orthorhombic AgSbS (space group Pnma) | r2SCAN+rVV10 | net spin moment 0.00 μB/atom